Q: What does GGA-PBEsol give for a (10-10)-oriented surface of NbMo2 (#164) (3.9 Å film)?
A: The specific surface energy is 3.2 J m⁻².

Q: What does GGA-PBEsol give for a (001) slab of cobalt metal (about 14 Å thick)?
A: The magnetization M is 1.6 μ_B/atom.

Task: estimate the DFT-LDA result for a freestanding sheet of HfGe3Se6S2.
Answer: workfunction 6.1 eV

Q: What does GGA-PBE give for a (11-20)-oriented surface of EuGe2-type calcium disilicide (#164) (3.9 Å film)?
A: The workfunction is 4.2 eV.

Task: estimate the GGA-PBEsol result for a (110)-oriented surface of CsCl-type ScRu (9.1 Å film).
Answer: computed energy band gap 0.0 eV

Task: estimate the r²SCAN result for a freestanding sheet of AlIn2Se2S (remark: doubtful).
Answer: IP 6.2 eV

Task: estimate the HSE03 result for a (100)-oriented surface of ordered Ta0.5Nb0.5P (#44) (10.0 Å film).
Answer: workfunction 4.8 eV

Q: What does GGA-PBE give for neutral antisite tungsten on the niobium sublattice in NbWS4 (#187) (24-atom cell, from the pure elements) (remark: doubtful: it includes the strain energy of another functional's geometry)?
A: The defect formation energy is 0.4 eV.

Task: estimate the r²SCAN result for iodine substituting for selenium (site 3 of 3) in a sheet of W2MoS3Se3 (16.7% I) (remark: doubtful).
Answer: IP 3.8 eV

Q: What does GGA-PBEsol give for a (001)-oriented surface of ordered K0.8Na0.2Cl (#87) (9.2 Å film)?
A: The CBM depth below vacuum is 1.3 eV.

Q: What does PET-MAD-S 1.6 (machine-learned potential) give for a neutral Si-on-C antisite (next to 3 Si and 1 Ta) in TaSiC2 (P63mc) (32-atom cell, from the pure elements)?
A: The defect formation energy is 2.7 eV.

Q: What does GGA-PBE give for the (100) surface of GaAl2NP2 (I-4m2) (7.3 Å film)?
A: The computed direct gap E_g,dir is 0.849 eV.